Computed values

amorphous In-Ga-Zn oxide (In:Ga:Zn = 2:3:1), In atom (neighbours O at 2.09, 2.11, 2.13, 2.19 and 2.19 Å; nearest metal Zn at 3.38 Å; 2.41 Å from the defect) at an O vacancy (charge +2; the missing O was bonded to 4 In; nearest metals In at 2.2 Å, In at 2.4 Å, In at 2.6 Å, Ga at 2.7 Å and In at 2.8 Å) by HSE06 ΔSCF on r²SCAN geometries (remark: not checked against measurements; a learned potential made the glass; without the cell's charged background, about 0.2 eV higher per unit of positive charge) => core-level In 3d binding-energy shift (relative to its element's mean in the defect-free film) 0.51 eV
4H-SiC (P63mc), Mn on Si's site, 4H polytype, quasi-cubic (k) Si site, charge -1, 4 unpaired electrons, no free-carrier scattering, averaged over directions by r²SCAN + T-matrix and Boltzmann transport (remark: this method missed its lab check on dopants that give free carriers; the defect's scattering is probably a little low; leaves out scattering by the defect's spin or reorientation; rough, as its electronic state depends on the k-points; sensitive to a small gap between the defect's levels) => threshold defect concentration (lowering the lattice thermal conductivity at 300 K by 10%) 2.6e+18 cm⁻³, threshold defect concentration (lowering the lattice thermal conductivity at 300 K by 50%) 4.9e+19 cm⁻³
Mo2C (molybdenum carbide) (Pbcn), Cr diffusion by exchange with a vacancy, on Mo's site, paired with a vacancy of Mo, axes a < c < b by optB86b-vdW on r²SCAN geometries (remark: the same calculation in r2SCAN missed its lab check) => activation energy of diffusion at a fixed vacancy concentration 2.50 eV
ZrSiO4 (I41/amd), Al on Si's site, charge +1, spin 1, about C2 symmetry, nucleus: O with 1 Si at 1.63 Å and 2 Zr at 2.12 to 2.34 Å, 2.79 Å from the atom with the most spin, mean of 2 alike by HSE06 hybrid DFT (remark: a lower, rearranged state exists) => principal ¹⁷O hyperfine value (smallest in size) 0.34 MHz, principal ¹⁷O hyperfine value (middle in size) 0.49 MHz, principal ¹⁷O hyperfine value (largest in size) -8.80 MHz, core-polarization part of the isotropic ¹⁷O hyperfine coupling 2.45 MHz
α-cristobalite SiO2(101) with a single-silanol density of 4.9 nm⁻², band of the bend of OH bonded to Si (the higher in wavenumber of 2 such; one mode per cell) at the reacting site before the step Al-O-H* + Hf(NMe2)4 → Al-O-Hf(NMe2)3* + HNMe2 (earlier: AlMe3 monomer binds at O-H and loses Me as CH4, then H2O replaces the grafted group's Me with OH, releasing CH4 (twice)), 1.6 nm² cell by r²SCAN+rVV10 (remark: not checked against measurements) => infrared intensity (per cell, field normal to the surface) 15 km/mol
diamond-cubic Ge (Fd-3m), P on Ge's site next to Si on Ge's site, at the measured lattice, charge +1, C3v symmetry by RPBE => bond length Si-P (at the defect, 64-site cell, one k-point) 2.338 Å
elementary step HCOOH* → CHOH* + O* on PF3-covered Ir(111) with 2.9 preadsorbed PF3 per nm², 1.03 nm² cell by harmonic transition-state theory on rev-vdW-DF2 (remark: this method missed its lab check on clean surfaces' barriers) => log10 of the forward rate constant in s⁻¹ (200 °C) 1.8, log10 of the forward rate constant in s⁻¹ (300 °C) 3.6, log10 of the forward rate constant in s⁻¹ (400 °C) 4.9, log10 of the backward rate constant in s⁻¹ (300 °C, per site at unit coverages) 5.8
Ta (Im-3m), Co on Ta's site at the ⟨100⟩ edge dislocation, Burgers vector ⟨100⟩, line along ⟨011⟩, glide plane (011), one defect per 9.3 Å of line by RPBE on PBEsol geometries (remark: the same calculation in r2SCAN missed its lab check) => binding energy to the dislocation (positive if they attract) 1.66 eV
m-HfO2, pair made of an O-site vacancy and a substitutional Sr impurity at the Hf site, charge +1, spin 1/2, on the O site with 3 Hf at a mean 2.08 Å, about C1 symmetry, nucleus: Hf with 7 O at 2.02 to 2.26 Å, 4.19 Å from the atom with the most spin by PBEsol on HSE06 geometries (remark: this charge is never the stable one; the isotropic part lacks core polarization) => isotropic ¹⁷⁷Hf hyperfine coupling a -0.39 MHz, axial ¹⁷⁷Hf hyperfine coupling b (A∥ = a + 2b) 1.21 MHz
Al on Si's site near the interface of Si4O5N2 on Si(001), 1.5 Å into the amorphous Si4O5N2 from interface 2, at a site bonded to 1 N + 3 O by r2SCAN meta-GGA (remark: one site in one model; shallow levels aren't counted) => stable charge across the gap of Si -1 e
interstitial O in amorphous InGaZnO4 (cooled at 270 K/ps), mean over sites by DD-PBE0 + transition-state theory with r²SCAN prefactors (remark: a learned potential made the glass; not checked against measurements; it may sooner change its charge at some sites; a lower hop is often missed) => log10 of the lowest-barrier hop's rate per second (charge -2, the spare oxide ion moves on, at 100 °C) 1.9, log10 of the lowest-barrier hop's rate per second (charge -2, the spare oxide ion moves on, at 250 °C) 5.0, log10 of the lowest-barrier hop's rate per second (charge -2, the spare oxide ion moves on, at 400 °C) 6.7
the aqueous equilibrium [Hf(OH)4(H2O)2] + C5H9NO4 ⇌ [Hf(C5H7NO4)(OH)2(H2O)2] + 2 H2O, ligand, in any protonation state: L-glutamate by r²SCAN-D4/SMD//B3LYP-D4 with 12 explicit outer waters (remark: not checked against measurements, and ωB97M-V/SMD's mean absolute error on binding constants is 2.5 log units) => log10 of the equilibrium constant at 25 °C 5.2
surface reaction Si3H8* → SiH3SiHSiH3* + H* on the (110) face of CsCl-type RuSi with mixed Ru–Si termination and 2.1 preadsorbed C(CH2)3 per nm², 0.97 nm² cell, tmm: trimethylenemethane by r²SCAN+rVV10//rev-vdW-DF2 (remark: the same calculation in rev-vdW-DF2 missed its lab check on clean surfaces' barriers; the surface itself rearranges; a bond is so stretched that an adsorbate may be little more than its pieces; the layer rearranges into a higher form than its reference, and a lower one may exist; the barrier may be far too high, as the path may not begin at the reactant's lowest pose) => reverse activation barrier from the separately adsorbed products 0.95 eV
first intermediate in the aqueous cleavage of the Sn-O bond of SnF3-OSi(OH)3 (a cluster model of a silicate of Sn) by HF2⁻, 3 further explicit waters, etchant at 1 mol/L, a path on which the metal first binds the new group; at this point: with the bond whole and a new group other than water on the metal by ωB97M-V/SMD//B3LYP-D4 => Sn-O Wiberg bond order (bond to the leaving group) 0.50, intrinsic atomic orbital charge on the central Sn 2.11 e, intrinsic atomic orbital charge on the leaving O -1.03 e
an isolated pair of neutral La and Re atoms, lowest electronic state found, relative to the separate atoms by scalar-relativistic ωB97M-V (remark: not checked against measurements; lacks spin-orbit coupling, which matters here) => interaction energy (1.8 Å apart) 2.557 eV, interaction energy (2 Å apart) -1.479 eV, interaction energy (2.2 Å apart) -2.633 eV
diffusion of the interstitial F along the (114)[1-10] symmetric tilt grain boundary in C11b WSi2 by RPBE (remark: not checked against measurements; some host atoms leave their sites in the lowest form) => migration barrier (along [1-10]) 1.55 eV, migration barrier (along [22-1]) 1.55 eV, migration barrier in the easiest direction minus the bulk's 1.28 eV, migration barrier in the easiest direction minus the bulk's, plus the segregation energy -2.01 eV
TiSi2 (titanium silicide) (Cmcm), substitutional Pd impurity at the Si site, the lowest of the inequivalent sites by r2SCAN meta-GGA (remark: not checked against measurements) => solution energy (against bulk Pd and bulk Si) -0.66 eV
amorphous phase of As2Se3, reaction As-Se + NH3 → As-NH2 + H-Se of one molecule with one As-Se bond, at one 2.43 Å bond picked for a low transition state and for a low product, with the attacked As bonded to 3 Se, and the leaving Se to 2 As at an angle of 91° to the bond by rev-vdW-DF2 on r²SCAN+rVV10 geometries (remark: barely checked against measurements; a learned potential made the glass; probably about 0.2 eV too low, to judge by coupled cluster on molecules) => transition-state energy (relative to the free gas and the empty glass) 0.81 eV, activation barrier (from the molecule's lowest state beside the bond) 1.04 eV
amorphous In2O3 with an amorphous HfO2 overlayer, added F atom (bonded to 2 Hf at 2.11 Å with an angle of 139°; 5.5 Å into the amorphous HfO2 from the interface) at an O vacancy with added F (charge +1; 5.5 Å into the amorphous HfO2 from the interface) in a stack by HSE06 hybrid DFT (remark: one small model of the interface) => intrinsic-atomic-orbital (IAO) charge of F (ground state) -0.48 e
interstitial H2 in amorphous InGaZnO_x (In:Ga:Zn = 2:2:1), mean over sites beside voids by HISS (remark: a learned potential made the glass; not checked against measurements) => lowest single-hop barrier (charge 0, H2 moves to another place) 0.63 eV
(001) silicon with HfO2 over an interlayer of SiO2, added Sb atom (bonded to 1 O at 2.01 Å and 2 Si at 2.54 to 2.56 Å; 0.3 Å into the Si from the Si/SiO2 interface at the channel's upper face) at a Si dangling bond (backed by two Si and one O) with Sb in place of the Si (charge 0; 0.3 Å into the Si from the Si/SiO2 interface at the channel's upper face) in a stack by HSE06 ΔSCF (remark: atoms' shifts narrowly missed their lab check; one small model of the interface) => difference of the Sb 3d binding energy from that of gaseous SbH3 (the solid's counted from the valence band maximum of Si, and the gas's from the vacuum level) -7.37 eV
rutile GeO2 (P42/mnm), substitutional N impurity at the O site, net spin 1 μB at charge +2 and 0 μB at charge +1, in a metastable form at charge +2 by HISS (remark: one charge is never the lowest (negative U); such values missed their lab check) => emission width at 0 K (electron capture at charge +2) 0.64 eV
Ru(0001) with no preadsorbed species, band of the symmetric W-F stretch of F bonded to Ru and W (one mode per cell) at the reacting site before the step WF4* → WF3* + F* (earlier: WF6 dissociates at its bond to F, then the fragment gives F to the face), 1.0 nm² cell by rev-vdW-DF2 => mean length of the stretching bonds 1.949 Å
amorphous ternary oxide containing gallium and zinc in a mole ratio of 1 to 2, O atom (of a hydroxyl; neighbours Ga at 1.88 Å (which has 4 O), Zn at 1.96 Å (4 O); H at 0.993 Å; 0.99 Å from the defect) at interstitial H (charge +1; as a hydroxyl; nearest metals Zn at 2.4 Å, Ga at 2.4 Å, Zn at 2.5 Å, Zn at 2.7 Å and Ga at 2.9 Å), 1 eV broadening, energy scale calibrated to ZnO's measured peak by r²SCAN with half a core hole (remark: not checked against measurements; a learned potential made the glass) => peak cross-section of the O K-edge absorption (1st of 3 peaks) 0.59 Mb, peak cross-section of the O K-edge absorption (2nd of 3 peaks) 1.38 Mb, peak cross-section of the O K-edge absorption (3rd of 3 peaks) 1.33 Mb
hydroxylated wurtzite ZnO(0001) with a bridging OH density of 5.6 × 10¹⁴ cm⁻², C atom (bonded to 3 H and C; one of 2 alike) of intact adsorbed ZnEt2, coverage 0.92 per nm² by r²SCAN on r²SCAN+rVV10 geometries (remark: the slab has an unscreened polarization field; at best metastable, as a reacted form is lower; a bond of the surface opens) => Bader charge of C (ground state) -0.01 e, Bader charge of C (with the core hole, counting its charge) -1.06 e, adsorbate's gain of Bader electrons with the core hole (which overstates the charge transfer) 0.19, range of the initial-state C 1s shifts over the like atoms (highest less lowest) 0.30 eV
the reactant complex of the gas-phase ligand exchange Ti(CH3)2Cp2 + AlH3 → TiH(CH3)2Cp + AlH2Cp, singlet by ωB97X-D3(BJ) => entropy at 298 K and 1 bar relative to the separated reactants -167.9 J/(mol K), Ti-Al distance (additional bond between the two reactants) 3.26 Å, Ti-Al Mayer bond order (additional bond between the two reactants) 0.16, C-Al distance (additional bond between the two reactants) 2.19 Å, C-Al Mayer bond order (additional bond between the two reactants) 0.47, total Hirshfeld charge on the first reactant's atoms 0.32 e
reaction Al(CH3CH(CH2)CH3)2Cl* → Al(CH3CH(CH2)CH3)Cl* + CH3CH(CH2)CH3* on Al/Cu-terminated η2-CuAl(001) (axes b < c < a) by r²SCAN+rVV10//rev-vdW-DF2 (remark: this method puts whole depositions too far uphill) => reaction energy (each species adsorbed separately) -0.04 eV
HfSiO4 (I41/amd), Al on Si's site next to F on O's site, charge +1, spin 1/2, about C1 symmetry, nucleus: F with 1 Al at 1.73 Å and 2 Hf at 2.19 to 2.48 Å, part of the defect, 2.78 Å from the atom with the most spin by r²SCAN on HSE06 geometries (remark: in a test radical the isotropic part was over 25% off the all-electron value) => isotropic ¹⁹F hyperfine coupling a -3.88 MHz, axial ¹⁹F hyperfine coupling b (A∥ = a + 2b) 6.93 MHz
interstitial O near the interface of amorphous SiO2 on amorphous InGaZnO4, 3.7 Å into the amorphous InGaZnO4 from interface 1, bonded to 1 O at charge +2, bonded to 2 Ga + 1 In at charge -2 by HSE06 hybrid DFT (remark: one site in one model; its depth differs with its charge) => net spin moment (charge state +2) 2 μB, length of the O atom's shortest bond, to O (charge state +2) 1.189 Å, intrinsic atomic orbital (IAO) charge of the O atom (charge state +2) 0.00 e, largest Hirshfeld spin of one atom, on O (charge state +2) 1.04 μB
Si–Si oxidation by HO2⁻(aq) in silicon modeled as the SiF3-SiH(SiH3)2 cluster, 3 further explicit waters, etchant at 1 mol/L, multistep oxidation by LC-ωPBE-D3(BJ)/SMD//B3LYP-D4 (remark: this method missed its lab check) => Gibbs energy of the reactant complex relative to the separated reactants (25 °C) 15.4 kJ/mol, Gibbs energy of the intermediate relative to the separated reactants (adduct, 25 °C) -53.8 kJ/mol, Gibbs energy of the second transition state relative to the separated reactants (Si-O forms, Si-Si breaks, O-O breaks and H transfer, 25 °C) 9.8 kJ/mol, Gibbs energy of the product complex relative to the separated reactants (25 °C) -577.9 kJ/mol
gas-phase dissociation SbCl2(NEt2) → SbCl(NEt2) + Cl by ωB97M-V//ωB97X-D3(BJ) (remark: not checked against measurements) => bond dissociation energy at 0 K 3.48 eV
amorphous ternary oxide containing indium and zinc in a mole ratio of 1 to 1, In atom (bonded to 5 O at 2.05 to 2.44 Å), defect-free, quenched sample 7 by LAK on r²SCAN geometries (remark: such values missed their lab check, which had only other elements; a learned potential made the glass) => quadrupole coupling C_Q of ¹¹⁵In 194 MHz